{"formula": "(100) CoPt4Ni4 surface", "sg": "I4/mmm, #139", "case": "15.8 Å thick film", "xc": "HSE06 hybrid DFT", "calculated energy band gap [eV]": 0.00}
{"formula": "MnCo4Ga3", "sg": "R-3m, #166", "case": "germanium incorporated on the gallium sublattice (Ge_Ga) (14-fold site), substitution level 1/12", "xc": "OFR2", "near-Fermi-level density of states (DOS, window half-width ≈ 0.4 eV) [states/eV per atom]": 0.583, "total magnetic moment per cell [Bohr magnetons]": 20.49, "max. atomic spin moment m_s [Bohr magnetons]": 3.073}
{"formula": "(010) MgBi2O4 surface", "sg": "C2/m, #12", "case": "6.7 Å thick film", "xc": "HSE06 hybrid DFT", "ionization potential [eV]": 6.03}
{"formula": "(100) RbCu2I3 surface", "sg": "Pnma, #62", "case": "13.9 Å thick film", "xc": "PBEsol+D3(BJ)", "EA [eV]": 2.38}
{"formula": "CaAg2Zn2", "sg": "I4/mmm", "xc": "HSE06 hybrid DFT", "calculated energy band gap [eV]": 0.00}
{"formula": "Ga3S4", "sg": "I41/amd, #141", "case": "neutral sulfur vacancy defect (Vac_S), periodic cell with 28 atoms", "xc": "BEEF-vdW", "near-Fermi-level density of states (DOS, window half-width ≈ 0.4 eV) [states/eV per atom]": 0.218}
{"formula": "HfTaC2", "sg": "R-3m, #166", "xc": "rev-vdW-DF2", "near-Fermi-level density of states (DOS, window half-width ≈ 0.4 eV) [states/eV per atom]": 0.268}
{"formula": "La2CuZnSi2", "sg": "P-6m2", "case": "(11-20) surface, 8.3 Å film", "xc": "r2SCAN+SOC", "E_vac − E_F [eV]": 3.45}